Simulation summary

r2SCAN ΔSCF on r2SCAN+rVV10 geometries predicts that a surface N atom (bonded to 2 H and Si, and to Ga of the adsorbate; donating 2 H bonds to N; 0.1 Å above the adsorbate-free surface's top heavy atom) beside intact adsorbed GaMe3 on β-Si3N4(10-10) (4.5 NH2/nm², 4.5 NH/nm²) (areal coverage of 0.76 per square nanometer) (remark: its lab check passed, but had no case like this) has a core-level N 1s binding energy (from the vacuum level of the adsorbate-free surface, calibrated to one measured line) of 402.56 eV, a core-level N 1s binding-energy shift (relative to the substrate's own line) of 1.22 eV, an initial-state part of the N 1s shift (relative to the substrate's own line) of 0.70 eV and a final-state (screening) part of the N 1s shift (relative to the substrate's own line) of 0.52 eV.
r2SCAN gives InGaZnO4 (R3m) with Ce on 11.1% of the In sites (1.4×10²¹ cm⁻³) (crystal with Ga and Zn in separate layers, periodic array of neutral dopants, at the undoped r2SCAN lattice, no spin-orbit coupling) (remark: the same calculation in HSE06 missed its lab check; dopant states pin the Fermi level, so the carrier count is an estimate) a rise of the absorption edge (undoped host with as many electrons in rigid bands) of 0.771 eV, an optical effective mass (undoped host with as many electrons in rigid bands) of 0.350 m_e and a unscreened plasma energy (undoped host with as many electrons in rigid bands) of 1.35 eV.
transition-state theory on rev-vdW-DF2//r2SCAN+rVV10 gives the etch step (*Ge)2GeF2 + H2O(g) → (*Ge)GeF2(OH) + *GeH (H2O breaking the Ge-Ge back bond; once the site has reacted with 1 HF) on H-covered Ge(111) with one adatom bound to each topmost Ge (1.25 nm² slab model) (remark: r2SCAN+rVV10 missed its lab check on barriers) a log10 of the rate of crossing the barrier in s⁻¹ (from the gas at 1 Torr, per free site, 25 °C) of -15.5, a log10 of the rate of crossing the barrier in s⁻¹ (from the gas at 1 Torr, per free site, 250 °C) of -7.9, a log10 of the rate of crossing the barrier in s⁻¹ (from the gas at 1 Torr, per free site, 600 °C) of -3.7, a log10 of the rate constant of crossing the barrier in s⁻¹ (from the adsorbed state, 25 °C) of -9.9 and a log10 of the rate constant of crossing the barrier in s⁻¹ (from the adsorbed state, 250 °C) of -0.8.
B3LYP-D4/C-PCM gives HfF3–NH2 in an aqueous environment (prior to attack on the bond marked by the dash) a Hf-N distance (bond to the leaving group) of 2.023 Å.
DD-PBE0 on HSE06 geometries gives a hafnium substitutional on silicon complexed with a fluorine substitutional on oxygen in α-quartz SiO2 (space group P3221, No. 154) (charge 0, spin 1/2, about C1 symmetry, nucleus: O with 2 Si at 1.61 to 1.62 Å, 1.61 Å from the atom with the most spin) (remark: this charge is never the stable one) an isotropic ¹⁷O hyperfine coupling a of -27.9 MHz, an axial ¹⁷O hyperfine coupling b (A∥ = a + 2b) of -5.08 MHz, a quadrupole coupling eQVzz/h of ¹⁷O of -5.61 MHz and a net spin on the atom (in its Voronoi cell) of 0.029 electrons.
PBEsol on HSE06 geometries predicts that interstitial gold in wurtzite GaN (charge 0, spin 1/2, about C1 symmetry, nucleus: Ga with 4 N at 1.93 to 1.96 Å, 3.46 Å from the atom with the most spin) (remark: the isotropic part lacks core polarization) has an isotropic ⁶⁹Ga hyperfine coupling a of 119 MHz and an axial ⁶⁹Ga hyperfine coupling b (A∥ = a + 2b) of 4.36 MHz.
r2SCAN gives Ta on Hf's site next to interstitial H in HfZrO4 (space group Pc) (polar orthorhombic phase, Hf and Zr in alternate (001) planes, charge -1, C1 symmetry, local vibrational mode: the highest of 3, mainly a stretch of Ta-H) a share of the mode's kinetic energy (on the defect's H) of 0.99.
r2SCAN + harmonic transition-state theory gives a regular Si-O bond near the interface of HfO2 on Si(001) (0.1 Å into the Si from interface 2, the lower (001) face of Si against HfO2, total charge 0, reaction: Si-O + H2 → Si-H + H-O) (remark: one path at one site in one model; only H's modes are counted; no tunnelling; not checked against measurements) a kinetic isotope effect on the forward rate, hydrogen over deuterium (at 125 °C) of 1.4 and a kinetic isotope effect on the forward rate, hydrogen over deuterium (at 400 °C) of 1.6.
r2SCAN+rVV10//rev-vdW-DF2 gives the reaction Ru(cod)(CO)3* → Ru(CO)3* + cod* on Ru(0001) precovered with 7.5 NH per nm² (1.59 nm² cell, cod: 1,5-cyclooctadiene) (remark: the same calculation in rev-vdW-DF2 missed its lab check on clean surfaces' barriers; it may split as it lands; the layer has a lower arrangement that the search missed; only an estimate, as no saddle converged) an activation barrier from the adsorbed reactant of 2.48 eV.
HSE06 predicts that Sc on Hf's site next to Zr on Hf's site in monoclinic HfO2 (space group P21/c) (charge +1, spin 1, about C1 symmetry, nucleus: O with 3 Hf at 2.04 to 2.20 Å, 4.03 Å from the atom with the most spin) has an isotropic ¹⁷O hyperfine coupling a of -9.80 MHz, an axial ¹⁷O hyperfine coupling b (A∥ = a + 2b) of -8.72 MHz, a quadrupole coupling eQVzz/h of ¹⁷O of -2.15 MHz, a field-gradient asymmetry η of 0.77, a net spin on the atom (in its Voronoi cell) of 0.101 electrons and a net s spin on the atom (in its PAW sphere) of 0.003 electrons.
transition-state theory on r2SCAN+rVV10 predicts that one H2O molecule in amorphous SiCN:H with a hydrogen content of 21 at.% (simulation cell Si46N32C26H28) (at one cell's bottleneck, in a ring of 10 Si, 6 C and 4 N atoms, centred 1.71 Å from the nearest atom of the undisturbed glass, closest contact H to H 1.60 Å) (remark: not checked against measurements; the glass is a bond-switching model; for the intact gas, which may also react with the glass; uncertain by an order of magnitude or more; a real film may be far more permeable) has a log10 of the permeability in mol/(m s Pa) (that cell's, dilute gas, 200 °C) of -15.8 and a log10 of the permeability in mol/(m s Pa) (that cell's, dilute gas, 400 °C) of -15.7.
PBEsol predicts that Zr diffusion in Ir (bulk) (remark: the same calculation in r2SCAN missed its lab check) has an energy of the substitutional Zr above the most stable state of Zr there of 0.00 eV and an energy of the pair of substitutional Zr and a vacancy on Ir sites above the most stable state of Zr there of 1.74 eV.
r2SCAN+rVV10 gives the reaction Cl* + H* → HCl(g) (recombinative desorption) at two top atoms that face each other across a trough (Ga-Cl and P-H) on otherwise clean GaP(110) (1.25 nm² cell) (remark: this method missed its lab check on barriers; the saddle may be that of another motion) an activation barrier of 1.04 eV, a reverse barrier (from the adsorbed products) of 0.01 eV and an overall barrier (largest rise from any state to a later one, desorption included) of 1.39 eV.
rev-vdW-DF2 predicts that the splitting of surface-bound SiI3OCH(CH3)2 into surface-bound SiI2OCH(CH3)2 and one iodine adatom on the silicon/titanium-terminated (131) face of C54 TiSi2 (a-axis shortest, c-axis longest) (remark: this method missed its lab check; it probably has a faster way to split) has an energy of the transition state relative to the gas-phase reactant of -2.92 eV.
PBEsol on HSE06 geometries gives an aluminum vacancy complexed with a hafnium substitutional on aluminum in theta-Al2O3 (charge 0, spin 1, on the Al site with 4 O at a mean 1.77 Å and the Al site with 4 O at a mean 1.77 Å, about Cs symmetry, nucleus: Al with 4 O at 1.75 to 1.79 Å, 3.19 Å from the atom with the most spin, mean of 2 alike) (remark: the ground state is unsure) a quadrupole coupling eQVzz/h of ²⁷Al of 5.40 MHz and a net spin on the atom (in its Voronoi cell) of 0.000 electrons.
r2SCAN gives an O vacancy plus 2 H near the a-HfO2/a-SiO2 heterointerface, model 2 (a-HfO2 side of interface 1, d = 1.0 Å) (remark: one site in one model; the passivant doesn't stay bonded at the defect; a nearby site is lower; a lower state of another sort isn't counted; the same calculation in HSE06 missed its lab check) a transition level above valence band of amorphous HfO2 (+4/+2) of 1.92 eV.